Simulation summary

Compound  Symmetry  System  Functional  Result
Ca$_{2}$Rh$_{4}$Sn$_{3}$Sb  P$\bar{4}$m2  neutral $\mathrm{V_{Rh}}$ (site 3 of 3), 30-atom supercell, referenced to the pure elements  PET-OMat-S (machine-learned potential)  E$_{f}$ 1.0 eV
(0001)-oriented Ta$_{2}$Mo$_{5}$ surface  R$\bar{3}$m  12.8 Å thin film  r2SCAN meta-GGA  mean nearest-neighbor separation 2.643 angstrom; distance between the top and bottom atomic planes of the slab 11.47 angstrom; closest atom–atom distance 2.494 angstrom